DFT results

1. Ba(N3)2 in P21/m: HSE06 calculated least direct gap 5.09 eV, calculated band gap with spin-orbit coupling 5.09 eV
2. C₆H₁₈O₈P₂Zn in C2/c: HSE06 calculated least direct gap 7.22 eV, calculated band gap with spin-orbit coupling 7.20 eV
3. MnS₂ in P-3m1: HSE06 calculated least direct gap 1.03 eV
4. AuSe₂Br in Cm: HSE06 calculated least direct gap 0.50 eV, calculated band gap with spin-orbit coupling 0.05 eV, calculated least direct gap with spin-orbit coupling 0.52 eV
5. Li₃SmSb₂ in P-3m1: HSE06 (remark: 4f levels left out) calculated least direct gap 1.22 eV
6. FeSc₇Br₁₂ in R-3: HSE06 calculated least direct gap 0.54 eV
7. Na₂CaPuCl₈ in P2/m: HSE06 calculated least direct gap 1.99 eV
8. Rb3Ag2PuCl9 in C2/m: HSE06 calculated least direct gap 0.61 eV